an extra Zn atom in amorphous HfO2, charge +2, mean over cells
functional: DFT (r2SCAN)
remark: a learned potential made the glass
Bader charge of Zn in the initial state of the migration: 1.32 e
M_tot (initial state of migration): 0.0 μB
shortest interatomic distance to Zn in the initial state of migration: 1.90 Å
distortion energy of the amorphous matrix in the initial state of migration: 1.90 eV

fivefold site of GaF3(01-12), ligand transfer F* + TiCl4 → Cl* + TiFCl3, which hands Cl to a top Ga atom (originally bonded to 5 F), 2.01 nm^2 surface supercell
functional: r2SCAN+rVV10
remark: not checked against measurements; the ligand ends on another atom
ΔE (most strongly bound state found → separated products): 1.72 eV

ruthenium dioxide in P42/mnm, fluorine in an interstitial position, another low-lying configuration, fluorine surrounded by 1 ruthenium and 6 oxygen atoms, 1.47 Å from the nearest oxygen position in the pristine host
functional: DFT (r2SCAN)
remark: run without spin, though r2SCAN would give the crystal moments; rough, from a coarse k-mesh
defect relaxation volume: 2.0 Å3

hydroxylated (001) face of anatase-phase TiO2 bearing 4.7 terminal OH groups per square nanometer, surface O atom (bonded to H and 2 Ti; 1.3 Å below the adsorbate-free surface's top heavy atom) beside intact adsorbed Si(nPr)(OMe)3, adsorbate coverage of 0.78 per nm²
functional: r2SCAN on r2SCAN+rVV10 geometries
remark: the real surface's full reconstruction is left out
ground-state QTAIM charge of O: -1.26 e
final-state partial charge on O from Bader analysis, including the charge of the core hole: -0.84 e